Simulation summary

DFT (r2SCAN) gives the AuSc3O(101) surface (space group Imma) a surface formation energy of 1.6 J/m².

DFT-PBEsol predicts that face-centered cubic Pt has a rigidity modulus of 63 GPa and a modulus of elasticity of 177 GPa. When Pt (Fm-3m) is measured, the shear modulus is 61 GPa (fcc, commercial purity) and the Young's modulus is 167 GPa (293 K).